Computed values

With PBEsol, we obtain for Zr6C5N [No. 162] an E_f of -0.9 eV per atom. With LDA, we obtain for ScAlAs2 [R-3m] an E_f of -0.8 eV per atom. Calculations on SnSi2CGe2 [No. 8] with PBEsol yield an E_f of 0.3 eV per atom. With r2SCAN, we obtain for VWCo2Si2 [Pmc21] (remark: doubtful: it includes the strain energy of another functional's geometry) an E_f of -0.4 eV per atom.